## melt-quenched amorphous InGaZnO$_{4}$ (quench rate 3 K/ps), Zn atom (bonded to 4 O; 2.94 Å from the defect) at interstitial H (charge -1; as a hydroxyl; nearest metals Ga at 2.4 Å, Zn at 2.5 Å, Zn at 2.9 Å, Zn at 2.9 Å and Ga at 3.1 Å)
DFT-r2SCAN results
remark: such values missed their lab check; a learned potential made the glass; metals trap two of the electrons, and in HSE06 such forms are almost never as stable as charge +1
quadrupole coupling C_Q of ⁶⁷Zn: 36.0 MHz
field-gradient asymmetry η: 0.62